Calculated properties

* amorphous HfO2 surface bearing 6.7 OH groups per nm², (cyclopentadienyl)tris(dimethylamido)hafnium adsorbed on a full inhibitor layer of 1-octanethiol (bound by OctSH + OH* → C8H17S* + H2O; 4.2 per nm²), less one molecule per cell,, lateral cell area: 1.19 nm²: HSE06-D3(BJ)//r²SCAN+rVV10 (remark: not checked against measurements; one patch of a glass that a learned potential made) energy change on adsorption of the intact molecule (negative if bound) -0.86 eV
* bare TiN(100) surface, bis(ethylcyclopentadienyl)ruthenium adsorbed on a full inhibitor layer of butylsilane (bound by SiH3(nBu) → SiC4H11* + ½ H2; 5.6 per nm²), lateral cell area: 1.78 nm²: rev-vdW-DF2//r²SCAN+rVV10 (remark: not checked against measurements) energy change on adsorption of the intact molecule (negative if bound) -0.42 eV
* amorphous SiO2 surface bearing 4.1 OH groups per nm², HfCl4 adsorbed on a full inhibitor layer of benzoic acid (bound by PhCOOH + OH* → C7H5O2* + H2O; 3.4 per nm²), less one molecule per cell,, lateral cell area: 1.45 nm²: ωB97M-V//r²SCAN+rVV10 (remark: not checked against measurements; one patch of a glass that a learned potential made; the slab has a lower form) energy change on adsorption of the intact molecule (negative if bound) -1.69 eV
* clean W(110) surface, tetrakis(dimethylamido)zirconium adsorbed on a full inhibitor layer of aniline (bound by aniline → C6H6N* + ½ H2; 2.7 per nm²), less one molecule per cell,, lateral cell area: 1.48 nm²: optB88-vdW//r²SCAN+rVV10 (remark: not checked against measurements; its electronic state is in doubt) energy change on adsorption of the intact molecule (negative if bound) -1.13 eV